α-cristobalite SiO2(101) with 4.9 Q³ silanols/nm², C atom (in C4H12NO3Si; bonded to 3 H and N) of the adsorbed product of the step O-SiMe2(NMe2)* + O3 → O-SiMe2(NMeCH2-OOOH)* (earlier: SiMe2(NMe2)2 binds at O-H and loses NMe2 as HNMe2), adsorbed at a surface density of 0.61 × 10¹⁴ per cm²
functional: PBEsol ΔSCF on r2SCAN+rVV10 geometries
remark: its lab check passed, but had no case like this; the product may have lower forms
C 1s core-level binding energy (CLBE, from the surface's pre-adsorption vacuum level, aligned to one measured peak): 291.46 eV

pristine Ru(0001) compared to a-TiO2 with a surface OH density of 4.1 per nm², initial uptake of bis(ethylcyclopentadienyl)ruthenium with no inhibitor, gas-phase precursor at a pressure of 10 Pa
functional: transition-state theory on optB88-vdW//r2SCAN+rVV10 (no better than guessing on published processes)
remark: r2SCAN+rVV10 missed its lab check on sticking probabilities; first steps on ideal surfaces, not a film's selectivity; one patch of a glass that a learned potential made; the limits are for a further step that takes 1 s or no time; this approach missed its lab check on selectivity; uptake on Ru(0001) may be too high
lower limit of log10 of the uptake-rate ratio Ru(0001)/TiO2 at 150 °C: 0.0
upper end of the range of log10(rate on Ru(0001) / rate on TiO2) for uptake at 150 °C: 11.5

interstitial oxygen in amorphous InGaZnO4 quenched at 3 K/ps, peroxide site, bond lengths at q = 0: O(1)–Zn 2.05 Å, O(1)–In 2.24 and 2.26 Å, O(2)–In 2.13 and 2.17 Å
functional: DFT-r2SCAN
remark: a learned potential made the glass; not checked against measurements, and a related check on crystals missed; the RPA puts such levels lower in energy; one site in one model; includes a lasting rearrangement of the glass
(2−/0) defect level below the bottom of the conduction band: 0.81 eV

reaction Rh(acac)(cod)* → Rh(acac)* + cod* on Rh(111) precovered with 2.5 CH3 per nm², 1.57 nm² cell, acac: acetylacetonate, cod: 1,5-cyclooctadiene
functional: RPBE//rev-vdW-DF2
remark: the search may have missed a lower arrangement of the layer; DFT didn't follow the whole path
transition-state energy referenced to the vapor-phase reactant: 2.23 eV

tricarbonyl(1,3-cyclohexadiene)ruthenium adsorbed on hydroxylated monoclinic HfO2(-111), with 2.3 terminal OH and 2.3 bridging OH per nm², not dissociated, surface concentration 0.76E14 cm-2
functional: RPBE-D3//r2SCAN+rVV10
remark: not checked against measurements
energy of adsorption, negative when adsorption is favorable: -0.63 eV

the reaction cyclo[CH2CH2CH2CH2CH2]* → cyclo[CH2CH2CH2CH2CH]* + H* on Co(0001)
functional: RPBE//rev-vdW-DF2
transition-state energy referenced to the vapor-phase reactant: 1.47 eV

the reaction BH2OC(CH3)(CHC(CH3)(O))* → BHOC(CH3)(CHC(CH3)(O))* + H* on Mo(110)
functional: harmonic transition-state theory on rev-vdW-DF2
remark: this method missed its lab check on barriers
lg(k_fwd/s⁻¹) at 200 °C: 11.0
lg(k_fwd/s⁻¹) at 300 °C: 11.6
lg(k_fwd/s⁻¹) at 400 °C: 12.0
log10 of the reverse rate coefficient in s⁻¹ per surface site at 300 °C, for unit coverages of the reacting species: 9.1
log10 of the fraction of gas-phase collisions with the surface that lead to reaction at 300 °C: 0.0

Ba-doped, O-deficient tetragonal HfO2 (P42/nmc) with Ba on 3.12% of cation sites and compensating vacancies on 1.56% of O sites, Hf31BaO63 SQS supercell, one configuration, matched to the polar phase's (001) plane at -1% biaxial strain, own lowest-energy orientation
functional: DFT (LDA)
remark: not checked against measurements; the tetragonal cell is distorted, and is tetragonal only on average
average high-frequency dielectric constant ε∞: 5.17

gaseous MoO2F
functional: ωB97X-D3(BJ)
total dipole moment: 2.05 D

bare (0001) face of ruthenium, reaction HfCpCl3 → Hf(C5H5)Cl2* + Cl* (HfCpCl3 = trichloro(cyclopentadienyl)hafnium) at a full inhibitor layer of (dimethylamino)trimethylsilane (bound by SiMe3(NMe2) → SiC5H14N* + ½ H2; 1.9 per nm²), 1.57 nm² surface unit cell
functional: r2SCAN+rVV10
remark: not checked against measurements; from a constrained structure, not a true saddle; the inhibitors move aside, over an unknown barrier; the top may be a constrained point on the way into the layer
TS energy relative to separated reactants: -0.09 eV
transition-state energy difference between the inhibited and uninhibited surfaces (inhibited − uninhibited, each at its best site): 2.79 eV

amorphous GaZnO_x (Ga/Zn = 1/5), O atom (bonded to 1 Ga and 2 Zn; 2.80 Å from the defect) at interstitial H (charge -1; as H on metal; nearest metals Zn at 1.7 Å, Zn at 1.8 Å, Zn at 2.6 Å, Zn at 3.3 Å and Zn at 3.3 Å)
functional: LAK on r2SCAN geometries
remark: such values missed their lab check; a learned potential made the glass; usually not the lowest form at this charge
¹⁷O quadrupole coupling C_Q (eQV_zz/h): 3.87 MHz

zincblende SiGe, F at an interstitial site, an ordered alloy, charge 0, spin 1/2, about Cs symmetry, nucleus: Si with 4 Ge at 2.38 to 2.40 Å, 5.51 Å from the atom with the most spin, mean of 2 alike
functional: r2SCAN on HSE06 geometries
remark: this charge is never the stable one; the isotropic part lacks core polarization
A_iso(²⁹Si): -33.1 MHz
b(²⁹Si) (A∥ = a + 2b): -2.54 MHz

interstitial H near the a-HfO2/a-InGaZn4O7 interface, d = 3.4 Å from interface 1 into a-InGaZn4O7, bonding: 1 O (q = +1), 2 Zn (q = -1)
functional: DFT-HSE06
remark: one site in one model; one charge is only metastable; the glass itself may hold the carrier; this method missed its lab check; includes rebonding
mass-weighted distortion ΔQ (+1/-1): 15.8 amu^½ Å

hydrolytic Sn–N bond scission by H2O in aqueous solution (oxidised tin nitride surface modelled as a Sn(OH)3-NHSn(OH)3 cluster), 3 extra explicit H2O, pure water, hydrolysis reaction
functional: B3LYP-D4/C-PCM
remark: this method missed its lab check; the metal has fewer neighbors than in many solids, so may react far more easily than its film; the metal may hold too few waters; ωB97M-V's barriers on metals are below measured ones; forms with a further bridge, which can be much lower, were left out
free-energy increase ΔG at 25 °C between the two states identified by ωB97M-V as setting the barrier: 53.3 kJ/mol

clean NiAl(110) surface, surface Ni atom (bonded to 6 Al and 3 Ni, and to C of the adsorbate; 0.2 Å below the adsorbate-free surface's top heavy atom) beside intact adsorbed CO2, adsorbed at a surface density of 1.08 × 10¹⁴ per cm²
functional: r2SCAN ΔSCF on r2SCAN+rVV10 geometries
remark: its lab check passed, but had no case like this; at best metastable, as a reacted form is lower
Ni 2p3/2 core-level binding energy relative to EF (calibrated against one experimental peak): 853.09 eV
nickel 2p3/2 core-electron binding energy shift (ΔCEBE) from the same level in the substrate: 0.22 eV
Ni 2p3/2 initial-state shift vs. the substrate line: 0.18 eV
Ni 2p3/2 core-level shift from the substrate line (final-state part only): 0.04 eV

the gas-phase dissociation HfCl4(py) → HfCl4 + pyridine, py: pyridine
functional: r2SCAN-D4//ωB97X-D3(BJ)
remark: not checked against measurements
0 K bond dissociation energy: 0.97 eV

Si3N4(0001) (β phase, NH2: 6.0 nm⁻², NH: 6.0 nm⁻²), F atom (in F5H5HfN3W; bonded to W and Hf) of the adsorbed product of the step Hf-N-H* + WF6 → Hf-N-WF5* + HF (earlier: HfCl4 binds at N-H and loses Cl as HCl, then NH3 replaces the grafted group's Cl with NH2, releasing HCl (three times)), adsorbed at a surface density of 0.67 × 10¹⁴ per cm²
functional: PBEsol ΔSCF on r2SCAN+rVV10 geometries
remark: its lab check passed, but had no case like this; the product may have lower forms
F 1s core-level binding energy (CLBE, from the surface's pre-adsorption vacuum level, aligned to one measured peak): 688.87 eV

VN (vanadium nitride) (space group P-6m2), W at an interstitial site
functional: PBEsol on r2SCAN geometries
remark: not checked against measurements; it pushes an atom of V off its site
heat of solution of W from bulk tungsten: 10.70 eV

amorphous Al2O3 with 7.2 OH per nm², carrying the product of MoF6 → MoF5* + F* (with one of the surface's O pulled off it and onto the Mo in the product's settled form, so that the unit has no bond to the surface), reaction MoOF5* + H2 → MoHOF4* + HF, 1.11 nm² surface unit cell
functional: HSE06-D3(BJ)//r2SCAN+rVV10
remark: not checked against measurements; one patch of a glass that a learned potential made; the precursor's own reaction is doubtful; the slab has a lower form
activation barrier from the adsorbed state: 1.71 eV
TS energy relative to separated reactants: 1.59 eV
energy change of reaction from isolated reactants to adsorbed products: 0.49 eV
overall reaction energy, separated reactants to separated products: 0.97 eV
ΔE_des (gaseous product): 0.48 eV

B4 zinc oxide, C replacing O, charge q = 0, 2S = 2, n_def = 1×10²⁰ cm⁻³, direction-averaged
functional: r2SCAN + T-matrix and Boltzmann transport
remark: this method missed its lab check; leaves out scattering by the defect's spin or reorientation; the change in the bonds probably reaches beyond the atoms calculated
κ_lat at room temperature with boundary scattering (L = 20 nm): 10.0 W/(m·K)
κ_lat at room temperature with boundary scattering (L = 100 nm): 18.4 W/(m·K)
κ_lat at room temperature with boundary scattering (L = 1000 nm): 27.6 W/(m·K)

clean anatase TiO2(101) surface, ordered monolayer of the thiol C18H38S (R-SH → RS* + H*, R = octadecyl, H* on a surface anion), coverage 5.17 molecules nm⁻², 2 per surface cell
functional: rev-vdW-DF2
remark: not every molecule is bonded to the surface; protons moved, so the layer isn't quite the equation's product
tail gauche bond count: 0 per cell
⟨N_bonds⟩ (molecule–surface): 0.5 per molecule
bond distance between the adsorbate S and the surface Ti: 2.70 Å

the reaction SiHCH2CHCH2* → SiCH2CHCH2* + H* on Si-terminated NiSi2(111)
functional: harmonic transition-state theory on r2SCAN+rVV10//rev-vdW-DF2
remark: the same calculation in rev-vdW-DF2 missed its lab check on barriers
lg(k_fwd/s⁻¹) at 200 °C: 4.4
lg(k_fwd/s⁻¹) at 300 °C: 5.9
lg(k_fwd/s⁻¹) at 400 °C: 7.0
log10 of the reverse rate coefficient in s⁻¹ per surface site at 300 °C, for unit coverages of the reacting species: 6.9

Si(111) whose top-layer Si atoms each carry one H, etch step (*Si)2SiCl2 + HCl(g) → (*Si)SiCl3 + *SiH (HCl breaking the Si-Si back bond; once the site has reacted with 1 HCl), surface unit cell of 1.15 nm²
functional: r2SCAN+rVV10
ΔE_ZPE for the barrier measured from the adsorbed state: -0.07 eV
ZPVE correction to the saddle-point energy relative to isolated reactants: -0.03 eV
ZPE correction to the adsorption energy before reaction: 0.04 eV
zero-point contribution to the reaction energy, referenced to the separated reactants and taken to the product: 0.07 eV

In-Ga-Zn oxide (amorphous, 1:3:6 metal atomic ratio), O atom (bonded to 1 Ga and 2 Zn; 3.95 Å from the defect) at an O vacancy (charge +2; the missing O was bonded to 4 Zn; nearest metals Zn at 2.2 Å, Zn at 2.3 Å, Zn at 2.5 Å, Zn at 2.6 Å and Zn at 2.7 Å)
functional: LAK on r2SCAN geometries
remark: such values missed their lab check; a learned potential made the glass
¹⁷O quadrupole coupling C_Q (eQV_zz/h): 4.68 MHz

In-Ga-Zn oxide (amorphous, 1:1:2 metal atomic ratio), O atom (bonded to 1 In, 1 Ga and 1 Zn; 2.73 Å from the defect) at interstitial H (charge -1; as H on metal; nearest metals Ga at 1.6 Å, Ga at 2.4 Å, In at 2.4 Å, Zn at 2.5 Å and Zn at 3.2 Å)
functional: DFT-r2SCAN
remark: such values missed their lab check; a learned potential made the glass; usually not the lowest form at this charge
¹⁷O quadrupole coupling C_Q (eQV_zz/h): 3.68 MHz
quadrupole asymmetry parameter η: 0.59

solution-phase reaction Si(OH)3(NHBH2) + H2O → BH2(NH2) + Si(OH)4 (solvent: water), un-ionized molecules at 1 M in pure water, without explicit solvation
functional: DLPNO-CCSD(T)/CBS//B3LYP-D4 plus ωB97M-V/SMD solvation
remark: checked against only a few measurements
ΔG of reaction (25 °C): -55.9 kJ/mol

Mg and Si co-doped wurtzite AlN (16.7% and 16.7% of cation sites, respectively), (0001) film, +1% biaxial strain, one Al32Mg8Si8N48 SQS
functional: DFT (LDA)
remark: the same calculation in r2SCAN+rVV10 missed its lab check
ε∞ perpendicular to c: 4.54
high-frequency relative permittivity ε∞ along c: 4.73

gaseous MoBr2, name: molybdenum dibromide
functional: ωB97M-V//ωB97X-D3(BJ)
molybdenum 4d content of the orbital vacated by vertical electron removal: 62 %
bromine 4p content of the orbital vacated by vertical electron removal: 36 %
r_rms of the orbital vacated on vertical ionisation: 1.8 Å

rutile TiO2 supercell (8 formula units) containing 1 interstitial Li plus 1 In substituting for Ti, lowest-energy configuration in the search, zero-stress geometry, symmetry P1, a ≤ b along the parent rutile axes
functional: DFT (LDA)
remark: not checked against measurements; functionals disagree on how polar it is; undoped rutile TiO2 comes out much too soft; includes local shifts around the defects
mean polar displacement Δ_Ti along a: 0.008 Å
mean Ti polar displacement along the b axis: 0.018 Å
mean polar off-centring of titanium along the c axis: 0.006 Å

water attack on a Si(OH)3-CH2SiH3 cluster representing SiC or SiCO with Si–C bond rupture in aqueous medium, no further explicit waters, etchant at 1 mol/L, direct path with no adduct
functional: DLPNO-CCSD(T)/CBS//B3LYP-D4 plus ωB97M-V/SMD solvation
remark: this method missed its lab check; the change with temperature is unreliable
log10(k_Eyring/s⁻¹) per bond at 80 °C in pure water: -19.7
log10(k_Eyring/s⁻¹) per bond at 160 °C in pure water: -14.6

perovskite SrTiO3 with 1 La for Sr and 1 Li for Sr in 8 formula units, lowest arrangement found, stress-free, space group Amm2, pseudocubic axes a ≤ b ≤ c, single domain at 0 K and fixed strain
functional: DFT-PBEsol
remark: the same calculation in r2SCAN+rVV10 missed its lab check; the cell is polar, so this may be a frozen ferroelectric's response; omits the quantum motion that keeps real SrTiO3 non-polar
large-signal εr (E ∥ a, ±1 MV/cm): 137
change in a-axis polarization from 0 to 1 MV/cm: 12.00 μC/cm²
stored energy density at 1 MV/cm along a: 5.42 J/cm³

hydrogenated amorphous silicon-carbon alloy (a-SiC:H) with 42 at.% H (model composition Si40C44H60), one CH4 molecule, at one cell's bottleneck, in a ring of 9 Si and 9 C atoms, centred 1.53 Å from the nearest atom of the undisturbed glass, closest contact H to H 1.67 Å, at the transition state
functional: r2SCAN+rVV10
remark: the glass is a bond-switching model
13th largest harmonic wavenumber of the guest species with the host immobilized: 290 cm-1
14th largest harmonic wavenumber of the guest species with the host immobilized: 220 cm-1